| Compound | Theory | Remark | Formation energy referenced to gas-phase CH₄ and H₂ [eV] |
|---|---|---|---|
| adsorbed CH₃CC on Al/Co-terminated CoAl(110) | optB88-vdW//rev-vdW-DF2 | the same calculation in rev-vdW-DF2 missed its lab check | 2.81 |